At the r2SCAN+D3(BJ) level, an yttrium-for-calcium substitution (YCa) in brownmillerite Ca$_2$Al$_2$O$_5$ (1 in every 8 substituted) shows a net spin moment of the cell of 1 μB.